Computed values

compound & space group & method & result \\
\hline
Sc6TeSe5 & C2/m & r²SCAN & imaginary dielectric function ε$_{2}$ (interband only) at 3 eV 2.5; imaginary dielectric function ε$_{2}$ (interband only) at 5 eV 8.1 \\
BaLa$_{2}$TiO$_{5}$ (barium lanthanum titanium oxide) & Immm & r2SCAN+U & maximum sphere-projected spin moment 0.60 μB \\
Sb1 Se1 Sn2 & P4/mmm & r2SCAN+rVV10 & E$_{F}$-referenced center of mass of the occupied Sb 5p partial DOS -3.28 eV; n(Se 4p) per atom summed over filled states 4.5; E$_{F}$-referenced center of mass of the occupied Se 4p partial DOS -3.36 eV \\
Na2CeTiCl8 & P2/m & HSE06 & calculated band-gap energy 3.02 eV \\